Computed values

When the band of the symmetric Si-C stretch of CH3 bonded to Si (mixed with the symmetric Si-O stretch of O bonded to two Si; one mode per cell) at the reacting site before the step O-SiMe3* + InMe3 → O-InMe2* + SiMe4 (earlier: SiMe3(NMe2) binds at O-H and loses NMe2 as HNMe2) on OH-terminated α-cristobalite SiO₂(101) with 4.9 single Si-OH groups per nm² (1.6 nm² supercell) is calculated with rev-vdW-DF2 (remark: not checked against measurements; less sure, as it couples to atoms that were held), the absolute IR intensity A per cell (E-field perpendicular to the surface) is 4.5 km/mol.

We ran rev-vdW-DF2 on the band of the antisymmetric Si-C stretch of CH3 bonded to Si (mixed with the rock of CH3 bonded to Si; 2 modes per cell) at the reacting site after the step N-H* + SiMe3Cl → N-SiMe3* + HCl on β-Si3N4(0001) with 6.0 NH2 and 6.0 NH per nm² (1.5 nm² cell) (remark: not checked against measurements; the product may have lower forms; less sure, as it couples to atoms that were held) and found that its absolute IR intensity A per cell (E-field perpendicular to the surface) is 1.3 km/mol.

When the band of the bend of OH bonded to two Al (the 3rd highest in wavenumber of 3 such; 2 modes per cell) at the reacting site after the step O-H* + SiPh(OMe)3 → O-SiPh(OMe)2* + MeOH on hydroxylated α-Al₂O₃(0001) with a bridging OH density of 15.3 nm⁻² (1.4 nm² supercell) is calculated with DFT-PBEsol (remark: not checked against measurements; the product may have lower forms; rough, from few k-points), the IR intensity per cell summed over both in-plane directions is 210 km/mol.

When the band of the torsion of CH3 bonded to C (the lower in wavenumber of 2 such; one mode per cell) at the reacting site after the step SiH3(NiPr2) → SiH3* + NiPr2* on bare Ru(0001) surface (1.0 nm² supercell) is calculated with DFT-PBEsol (remark: not checked against measurements; the product may have lower forms), the absolute IR intensity A per cell (E-field perpendicular to the surface) is 0.8 km/mol.

We ran rev-vdW-DF2 on the band of the Si-H stretch of SiH bonded to Ge and two Si (one mode per cell) beside the reacting site before the step Si2H6(g) → Si2H5* + H* (at two bonded surface atoms (bare Si and bare Ge)) on (110)-oriented silicon with hydrogen surface termination outside the reaction site (1.3 nm² supercell) (remark: not checked against measurements) and found that its absolute IR intensity A per cell (E-field perpendicular to the surface) is 10 km/mol.

When the band of the umbrella of CH3 bonded to N (4 modes per cell) at the reacting site after the step Hf(NEtMe)4 → Hf(NEtMe)3* + NEtMe* on bare p(2x2) Ge(100) slab with buckled Ge–Ge dimers (1.3 nm² supercell) is calculated with r²SCAN+rVV10 (remark: not checked against measurements; the product may have lower forms), the absolute IR intensity A per cell (E-field perpendicular to the surface) is 5.4 km/mol.

We ran rev-vdW-DF2 on the band of the bend of OH bonded to Si (mixed with the Si-O stretch of OH bonded to Si; motion of the slab's own bonds; one mode per cell) at the reacting site before the step O-H* + MoO2Cl2 → O-MoO2Cl* + HCl on Si₀.₅Ge₀.₅(100), with OH on each dimer's Si and H on its Ge, on alternate sides of the row (1.2 nm² supercell) (remark: not checked against measurements; one random arrangement of the alloy) and found that its absolute IR intensity A per cell (E-field perpendicular to the surface) is 11 km/mol.

When the band of the O-H stretch of hydrogen-bonded OH bonded to two Hf (one mode per cell) at the reacting site after the step N-H* + SiMe3(NMe2) → N-SiMe3* + HNMe2 on aminated monoclinic HfO2(001), with 3.8 bridging NH2 and 3.8 bridging OH per nm² (1.1 nm² cell) is calculated with DFT-PBEsol (remark: not checked against measurements; the product may have lower forms), the absolute IR intensity A per cell (E-field perpendicular to the surface) is 4.5 km/mol.

We ran rev-vdW-DF2 on the band of the rock of CH3 bonded to C (the 3rd highest in wavenumber of 3 such; 4 modes per cell) at the reacting site before the step ZnEt* → Zn* + Et* (earlier: ZnEt2 dissociates at its bond to Et) on bare Ir(111) surface (1.0 nm² supercell) (remark: not checked against measurements) and found that its absolute IR intensity A per cell (E-field perpendicular to the surface) is 1.4 km/mol.

We ran DFT-PBEsol on the band of the wag of NH2 bonded to two Mo (one mode per cell) at the reacting site after the step NH3 → NH2* + H* (NH3 dissociates at a bond to H) on Mo(110) with 0.5 ML O in threefold hollows, (2×1) (1.1 nm² supercell) (remark: not checked against measurements; the product may have lower forms) and found that its absolute IR intensity A per cell (E-field perpendicular to the surface) is 0.1 km/mol.

When the band of the bend of OH bonded to In and Zn (the lower in wavenumber of 2 such; one mode per cell) at the reacting site before the step O-H* + O-SiH2(NHtBu)* → (O)2SiH2* + tBuNH2 (earlier: SiH2(NHtBu)2 binds at O-H and loses NHtBu as tBuNH2) on amorphous InGaZnO4 with 6.9 OH per nm² (1.2 nm² cell) is calculated with r²SCAN+rVV10 (remark: not checked against measurements; one small patch, and a learned potential made the glass; less sure, as it couples to atoms that were held), the absolute IR intensity A per cell (E-field perpendicular to the surface) is 25 km/mol.